When the gas-phase reaction Mg(NMe2)2 + NH3 → Mg(NH2)(NMe2) + HNMe2 is calculated with r²SCAN-D4//PBE0-D3(BJ) (remark: not checked against measurements; the saddle lies below the separated products; the reactants first form a complex; the barrier from the reactants' complex may be much higher), the activation enthalpy at 298 K (one step, from separated reactants) is -74.4 kJ/mol.
We ran PBE0-D3(BJ)//ωB97X-D3(BJ) on the gas-phase silylation Mo(CH2CHCH2)Cp(CO)2 + SiH4 → Mo(CH2CHCH2)(SiH3)(CO)2 + CpH (remark: not checked against measurements; the saddle lies below the separated products) and found that its activation enthalpy at 298 K (from separated reactants, singlet path) is 217.7 kJ/mol.
When the gas-phase reaction Mg(NHMe)2 → MgH(NHMe) + HN=CH2 is calculated with r²SCAN-D4//PBE0-D3(BJ) (remark: not checked against measurements; the saddle lies below the separated products), the activation enthalpy at 298 K (one step) is 116.6 kJ/mol.
We ran ωB97M(2)//PBE0-D3(BJ) on the gas-phase reaction Rh(MeCp)(cod) + NH3 → Rh(NH2)(cod) + MeCpH (cod: 1,5-cyclooctadiene) (remark: not checked against measurements; the saddle lies below the separated products; the barrier from the reactants' complex may be much higher) and found that its activation enthalpy at 298 K (one step, from separated reactants) is 162.3 kJ/mol.
We ran CCSD(T)//PBE0-D3(BJ) on the gas-phase reaction InCl2(NHtBu) → InCl2(NH2) + Me2C=CH2 (remark: not checked against measurements) and found that its activation enthalpy at 298 K (one step) is 268.4 kJ/mol.
When MoO2Cl2 + CH3OH → MoO(CH3O)(OH)Cl2 (addition, gas phase) is calculated with ωB97M-V//ωB97X-D3(BJ) (remark: not checked against measurements), the activation enthalpy at 298 K (from separated reactants, singlet path) is 66.1 kJ/mol.
When the gas-phase reaction GaH2(vinyl) → GaH3 + C2H2 is calculated with CCSD(T)//PBE0-D3(BJ) (remark: not checked against measurements), the activation enthalpy at 298 K (one step) is 203.9 kJ/mol.
When the gas-phase reaction Al(C2H5)2Br → AlH(C2H5)Br + C2H4 is calculated with CCSD(T)//PBE0-D3(BJ) (remark: the same calculation in ωB97M-V missed its lab check on main-group barriers), the activation enthalpy at 298 K (one step) is 141.1 kJ/mol.
When the gas-phase reaction Al(C2H5)F2 → AlHF2 + C2H4 is calculated with optB88-vdW//PBE0-D3(BJ) (remark: the same calculation in ωB97M-V missed its lab check on main-group barriers), the activation enthalpy at 298 K (one step) is 145.3 kJ/mol.
We ran CCSD(T)//ωB97X-D3(BJ) on MoO2Br2 + SiH4 → Mo(SiH3O)(OH)Br2 (addition, gas phase) (remark: not checked against measurements; its basis overbinds saddles with such heavy atoms, so the barrier is probably too low) and found that its activation enthalpy at 298 K (from separated reactants, singlet path) is 165.6 kJ/mol.
We ran ωB97M-V//PBE0-D3(BJ) on the gas-phase reaction Pt(MeCp)Me3 + NH3 → Pt(MeCp)Me2(NH2) + CH4 (remark: not checked against measurements; the barrier from the reactants' complex may be much higher) and found that its activation enthalpy at 298 K (one step, from separated reactants) is 206.8 kJ/mol, its Gibbs energy of activation at 298 K and 1 bar (one step, from separated reactants) is 252 kJ/mol, its Gibbs energy of activation at 500 K and 1 bar (one step, from separated reactants) is 283 kJ/mol and its Gibbs energy of activation at 700 K and 1 bar (one step, from separated reactants) is 313 kJ/mol.
We ran ωB97M-V//PBE0-D3(BJ) on the gas-phase reaction Sn(tBu)(NMe2)3 → SnH(NMe2)3 + Me2C=CH2 (remark: not checked against measurements) and found that its activation enthalpy at 298 K (one step) is 306.7 kJ/mol, its Gibbs energy of activation at 298 K and 1 bar (one step) is 307 kJ/mol, its Gibbs energy of activation at 500 K and 1 bar (one step) is 307 kJ/mol and its Gibbs energy of activation at 700 K and 1 bar (one step) is 306 kJ/mol.
When the gas-phase reaction MoOBr3 + H2 → Mo(O)HBr2 + HBr is calculated with r²SCAN-D4//PBE0-D3(BJ) (remark: not checked against measurements), the activation enthalpy at 298 K (one step, from separated reactants) is 111.9 kJ/mol.
When the gas-phase abstraction reaction of H atoms with SiH3N(CH3)2 to give SiH2N(CH3)2 and H2 is calculated with ωB97M-V//ωB97X-D3(BJ) (remark: this method missed its lab check on activation energies), the activation enthalpy at 298 K (from separated reactants, doublet path) is 9.3 kJ/mol.
When the gas-phase reaction Pt(CH3)2(cod) → Pt(cyclo[CH2CH2CHCHCH2CHCHCH])(CH3) + CH4 (cod: 1,5-cyclooctadiene) is calculated with RPBE//PBE0-D3(BJ) (remark: the same calculation in ωB97M-V missed its lab check on main-group barriers; a bond opens before this saddle, over an unknown barrier), the activation enthalpy at 298 K (one step) is 202.0 kJ/mol.
When the gas-phase reaction Hf(CH3)2Cp2 + cyclo[OSiH2OSiH2OSiH2OSiH2] → Hf(OSiH2OSiH2OSiH2OSiH2CH3)(CH3)Cp2 (second reactant: a molecular model of a siloxane ring of four Si; surface modeled: silica) is calculated with r²SCAN-D4//ωB97X-D3(BJ) (remark: not checked against measurements), the activation enthalpy at 298 K (from separated reactants, singlet path) is 73.9 kJ/mol.